DFT results

DD-PBE0 on HSE06 geometries gives a Ga substitutional on Si (GaSi) in 3C-SiC (3C polytype, charge 0, spin 1/2, about C3v symmetry, nucleus: Si with 4 C at 1.87 to 1.89 Å, 4.9 Å from the atom with the most spin, mean of 3 alike) a spin density integrated over the atom's Voronoi cell of 0.007 electrons.